{"formula": "bare TiN(100) slab", "case": "reaction Si2Cl6 → Si(SiCl3)Cl2* + Cl*, supercell area 1.16 nm², p_gas = 10 Pa", "xc": "transition-state theory on r2SCAN+rVV10", "remark": "this method missed its lab check on sticking probabilities; a lower path may exist; an unconfirmed saddle; the adsorbed molecule has a nearly broken bond; with estimated vibrations", "log10 of the pre-exponential factor for the reaction from the adsorbed state in s⁻¹ at 250 °C": 12.8, "log10 of the rate constant from the adsorbed state in s⁻¹ at 250 °C": 11.1}
{"formula": "bare ruthenium(0001)", "case": "reaction Hf(NEtMe)4 → Hf(NEtMe)3* + NEtMe* (Hf(NEtMe)4 = tetrakis(ethylmethylamido)hafnium) at a full inhibitor layer of butanethiol (bound by BuSH → C4H9S* + ½ H2; 5.7 per nm²), slab cell with a surface area of 1.57 nm²", "xc": "r2SCAN+rVV10", "remark": "not checked against measurements; a surface atom is drawn up, over an unknown barrier; the top may be a constrained point on the way into the layer", "ΔE‡ relative to the separated reactants [eV]": 7.29, "ΔETS = ETS(with inhibitor) − ETS(without inhibitor), best site on each surface [eV]": 10.37}
{"formula": "gas-phase dissociative electron attachment e⁻ + GeHEt2 → GeHEt⁻ + C2H5", "xc": "B2GP-PLYP-D3(BJ)//ωB97X-D3(BJ)", "remark": "not checked against measurements", "0 K thermochemical threshold energy [eV]": 1.19}
{"formula": "polar o-HfO2 co-doped on the cation sublattice with Gd (12.5%) and Nb (12.5%)", "case": "fully relaxed, single Hf24Gd4Nb4O64 SQS", "xc": "r2SCAN", "remark": "not checked against measurements", "ε∞ (mean)": 4.88}
{"formula": "Sn in place of one Ti atom 1.3 Å below the Al-terminated γ-TiAl(110) surface", "case": "indices of the four-atom cell", "xc": "r2SCAN+rVV10 on rescaled rev-vdW-DF2 geometries", "remark": "the same calculation in rev-vdW-DF2 missed its lab check on pure metals; the slab may have a lower magnetic state", "E_f(Sn_Ti) with μ_Sn from solid α-Sn and μ_Ti from solid Ti [eV]": 0.11, "energy change on moving the impurity to this site from an equivalent site 4.2 Å below the surface [eV]": -0.78}
{"formula": "β-Si3N4", "sg": "P63/m", "case": "Se on N's site, on the N site with 3 Si neighbours at a mean 1.73 Å, net spin 1 μB at charge +2 and 0 μB at charge +1, in a metastable form at charge +1", "xc": "DD-r2SCAN", "remark": "such values missed their lab check", "vertical PL energy, conduction band electron captured by the defect at q = +2 [eV]": 5.28, "E_opt (vertical), electron photoionization to the conduction band from charge +1 [eV]": 6.90, "vertical optical ionization energy, hole to the valence band, initial charge state +2 [eV]": 1.67}
{"formula": "gas-phase reaction Al(Me-amd)I2 → Al(CH3)I2 + CH3NCNCH3", "case": "Me-amd: N,N'-dimethylacetamidinate", "xc": "transition-state theory on ωB97M-V//PBE0-D3(BJ) with Lindemann falloff", "remark": "this method missed its lab check on main-group rates; the saddle lies below the separated products; a bond opens before this saddle, over an unknown barrier", "log10 of the upper-bound rate coefficient in s⁻¹ (300 °C, 100 Pa N2 buffer gas)": -10.2}
{"formula": "product-side complex on the gas-phase ligand-exchange pathway from IrCl3 + Al(CH3)3 to Ir(CH3)Cl2 + Al(CH3)2Cl", "case": "S = 1", "xc": "PBE0-D3(BJ)//ωB97X-D3(BJ)", "remark": "not checked against measurements; strong spin-orbit coupling is left out", "relative enthalpy ΔH at 298 K (isolated reactants taken as zero) [kJ/mol]": -276.5}